Simulation summary

With r2SCAN+rVV10, we obtain for the (100) Ca(NH<sub>3</sub>)<sub>2</sub>(BH<sub>4</sub>)<sub>2</sub> surface [Pbcn] (outermost layer 2 H (out of 3 H), subsurface H, HB (out of NH<sub>2</sub>B), NH (out of NH<sub>2</sub>B), H, H (out of 3 H) and Ca) an empty surface state depth below E<sub>C</sub> of 0.19 eV and an isotropic surface stress f (tensile positive) of 0.1 N/m.
With r2SCAN, we obtain for the (010) beta-Sn<sub>2</sub>P<sub>2</sub>O<sub>7</sub> surface (outermost layer Sn, subsurface O) an empty surface state depth below E<sub>C</sub> of 0.72 eV and an isotropic surface stress f (tensile positive) of 0.5 N/m.
Calculations on the (010) Cu(OH)F surface [P2<sub>1</sub>/c] (outermost layer OH, subsurface CuF) with r2SCAN+rVV10 yield an empty surface state depth below E<sub>C</sub> of 0.32 eV and an isotropic surface stress f (tensile positive) of 0.0 N/m.
Calculations on the (110) ZnVP<sub>2</sub>O<sub>7</sub> surface [P2<sub>1</sub>/c] (outermost layer O, subsurface O and ZnVO<sub>5</sub>) with r2SCAN+U yield an empty surface state depth below E<sub>C</sub> of 0.49 eV and an isotropic surface stress f (tensile positive) of 2.3 N/m.
With r2SCAN+U, we obtain for the (0001) CoSn(BO<sub>3</sub>)<sub>2</sub> surface [R-3] (outermost layer half a plane of Co, subsurface BO<sub>3</sub>) an empty surface state depth below E<sub>C</sub> of 0.93 eV and an isotropic surface stress f (tensile positive) of -3.0 N/m.
With r2SCAN+U, we obtain for the (10-14) surface of SrMn(SO4)2 [R-3] (ending in O over O and O) an empty surface state depth below E<sub>C</sub> of 0.19 eV and an isotropic surface stress f (tensile positive) of 1.0 N/m.
Calculations on the (110) surface of SnB2S4 [P21/c] (ending in SnB over SnS) with r2SCAN yield an empty surface state depth below E<sub>C</sub> of 0.15 eV and an isotropic surface stress f (tensile positive) of 0.5 N/m.
Calculations on the (110) Zr<sub>2</sub>FePdBi<sub>2</sub> surface [I-42d] (outermost layer Zr<sub>2</sub>FePdBi<sub>2</sub>, subsurface Zr<sub>2</sub>FePdBi<sub>2</sub>) with r2SCAN yield an empty surface state depth below E<sub>C</sub> of 0.47 eV and an isotropic surface stress f (tensile positive) of 1.5 N/m.
With r2SCAN, we obtain for the (001) Ag<sub>2</sub>Mg<sub>2</sub>SeO<sub>6</sub> surface [C2/m] (outermost layer half a plane of Ag, subsurface 3 O) an empty surface state depth below E<sub>C</sub> of 0.52 eV and an isotropic surface stress f (tensile positive) of 0.0 N/m.
Calculations on the (310) Mg<sub>4</sub>VO<sub>5</sub> surface [I4/m] (outermost layer Mg<sub>4</sub>VO<sub>5</sub>, subsurface Mg<sub>4</sub>VO<sub>5</sub>) with r2SCAN+U yield an empty surface state depth below E<sub>C</sub> of 1.33 eV and an isotropic surface stress f (tensile positive) of 3.2 N/m.
Calculations on the (001) Sr<sub>3</sub>AlN<sub>3</sub> surface [P2<sub>1</sub>/c] (outermost layer Sr, subsurface N) with r2SCAN yield an empty surface state depth below E<sub>C</sub> of 1.54 eV and an isotropic surface stress f (tensile positive) of 2.4 N/m.
With r2SCAN, we obtain for the (100) AlN surface [Fm-3m] (outermost layer AlN, subsurface AlN) an empty surface state depth below E<sub>C</sub> of 1.71 eV and an isotropic surface stress f (tensile positive) of 6.1 N/m.
With r2SCAN, we obtain for the (10-1) Cu<sub>2</sub>(PO<sub>4</sub>)F surface [C2/c] (outermost layer O, subsurface CuO) an empty surface state depth below E<sub>C</sub> of 0.21 eV and an isotropic surface stress f (tensile positive) of 2.2 N/m.
With r2SCAN+U+rVV10, we obtain for the (013) CoMoTeO<sub>6</sub> surface [P2<sub>1</sub>2<sub>1</sub>2] (outermost layer half a plane of O, subsurface half a plane of Te, O (out of CoO<sub>2</sub>), half a plane of O, Mo, O, O, half a plane of O, CoO (out of CoO<sub>2</sub>), half a plane of Te, CoO<sub>2</sub>, half a plane of O and Mo) an empty surface state depth below E<sub>C</sub> of 0.28 eV and an isotropic surface stress f (tensile positive) of 0.4 N/m.
Calculations on the (100) MgSiP<sub>2</sub> surface [Pna2<sub>1</sub>] (outermost layer P, subsurface Mg) with r2SCAN yield an empty surface state depth below E<sub>C</sub> of 0.43 eV and an isotropic surface stress f (tensile positive) of 0.4 N/m.
With r2SCAN, we obtain for the (100) BiCuO<sub>3</sub> surface [Pnma] (outermost layer Bi, subsurface 2 O) an empty surface state depth below E<sub>C</sub> of 0.17 eV and an isotropic surface stress f (tensile positive) of 0.1 N/m.
Calculations on the (10-11) surface of ScCrN2 [R-3m] (ending in half a plane of N over half a plane of Cr, half a plane of N and Sc) with r2SCAN yield an empty surface state depth below E<sub>C</sub> of 0.90 eV and an isotropic surface stress f (tensile positive) of 2.3 N/m.
Calculations on the (0001) ilmenite-type NiTiO<sub>3</sub> surface (outermost layer Ni, subsurface 3 O) with r2SCAN+U yield an empty surface state depth below E<sub>C</sub> of 0.56 eV and an isotropic surface stress f (tensile positive) of -1.8 N/m.
With r2SCAN+U, we obtain for the (01-12) CoZrF<sub>6</sub> surface [R-3m] (outermost layer half a plane of F, subsurface CoZrF<sub>4</sub>) an empty surface state depth below E<sub>C</sub> of 0.33 eV and an isotropic surface stress f (tensile positive) of 1.0 N/m.
Calculations on the (001) LaRhO<sub>3</sub> surface [Pnma] (outermost layer 2 O, subsurface O) with r2SCAN yield an empty surface state depth below E<sub>C</sub> of 0.30 eV and an isotropic surface stress f (tensile positive) of 1.0 N/m.
With r2SCAN+rVV10, we obtain for the (100) surface of Bi2OS2 [P4/nmm] (ending in Bi2OS2 over Bi2OS2) an empty surface state depth below E<sub>C</sub> of 0.33 eV and an isotropic surface stress f (tensile positive) of 0.4 N/m.
With r2SCAN, we obtain for the (001) PbZrO<sub>4</sub> surface [I4<sub>1</sub>/a] (outermost layer 2 O, subsurface PbZr) an empty surface state depth below E<sub>C</sub> of 0.19 eV and an isotropic surface stress f (tensile positive) of 2.7 N/m.
With r2SCAN+U, we obtain for the (11-20) NiInGaF<sub>6</sub> surface [P312] (outermost layer F, subsurface F and F) an empty surface state depth below E<sub>C</sub> of 0.47 eV and an isotropic surface stress f (tensile positive) of 0.2 N/m.
Calculations on the (01-12) Ba<sub>3</sub>LaIrO<sub>6</sub> surface [R-3c] (outermost layer half a plane of BaLa, subsurface O) with r2SCAN (remark: The ionisation energy lies outside the usual range, so it may be wrong) yield an empty surface state depth below E<sub>C</sub> of 1.70 eV and an isotropic surface stress f (tensile positive) of 0.5 N/m.
With r2SCAN+U, we obtain for the (001) Y<sub>2</sub>TiVO<sub>6</sub> surface [P2<sub>1</sub>/c] (outermost layer half a plane of Y<sub>2</sub>O<sub>2</sub>, subsurface 2 O, TiV, 2 O, Y<sub>2</sub>O<sub>2</sub> and 2 O) an empty surface state depth below E<sub>C</sub> of 0.52 eV and an isotropic surface stress f (tensile positive) of 0.1 N/m.
With r2SCAN, we obtain for the (201) CuMgO<sub>2</sub> surface [Cmme] (outermost layer O, subsurface Cu<sub>2</sub>Mg<sub>2</sub>O<sub>2</sub>) an empty surface state depth below E<sub>C</sub> of 0.31 eV and an isotropic surface stress f (tensile positive) of 3.6 N/m.
Calculations on the (001) ZnSiSb<sub>2</sub> surface [I-42d] (outermost layer half a plane of Sb, subsurface ZnSi) with r2SCAN+rVV10 yield an empty surface state depth below E<sub>C</sub> of 0.40 eV and an isotropic surface stress f (tensile positive) of 0.8 N/m.
With r2SCAN, we obtain for the (0001) α-Al<sub>2</sub>O<sub>3</sub> surface (outermost layer Al, subsurface 3 O) an empty surface state depth below E<sub>C</sub> of 1.59 eV and an isotropic surface stress f (tensile positive) of -4.3 N/m.
With r2SCAN+U, we obtain for the (010) MnTiSb<sub>2</sub>O<sub>8</sub> surface [Cmmm] (outermost layer 2 O, subsurface MnTiSb<sub>2</sub>O<sub>4</sub>) an empty surface state depth below E<sub>C</sub> of 0.14 eV and an isotropic surface stress f (tensile positive) of 1.8 N/m.
Calculations on the (-111) Li<sub>4</sub>TeO<sub>5</sub> surface [P-1] (outermost layer Li, subsurface Li and O) with r2SCAN yield an empty surface state depth below E<sub>C</sub> of 0.27 eV and an isotropic surface stress f (tensile positive) of 0.7 N/m.
With r2SCAN, we obtain for the (10-1) surface of CaAlSiN3 [P21] (ending in N over Si) an empty surface state depth below E<sub>C</sub> of 0.63 eV and an isotropic surface stress f (tensile positive) of 0.9 N/m.
With r2SCAN+U, we obtain for the (0001) 6H-Ba<sub>3</sub>CoSb<sub>2</sub>O<sub>9</sub> surface (outermost layer half a plane of Co, subsurface BaO<sub>3</sub>) an empty surface state depth below E<sub>C</sub> of 0.35 eV and an isotropic surface stress f (tensile positive) of -1.5 N/m.